DFT results

At the DFT-PBE level, MnLi2SiO4 (space group Pc) shows a net moment of 0.00 μB per atom. According to r2SCAN, under hydrostatic pressure, K2C2 (space group Pnma) has a bulk modulus under hydrostatic pressure of 20 GPa. At the r2SCAN+rVV10 level, Pb2S (space group P-3m1) shows a density of 9.14 g/cm³, an energy above competing phases of 219 meV/atom, a cohesive energy of 3.32 eV/atom and a states at Fermi level of 0.51 per eV per atom. According to DFT-r2SCAN, BiO2 (space group C2/c) has a density of 9.34 g/cm³, an energy above competing phases of -1 meV/atom and a cohesive energy of 3.75 eV/atom.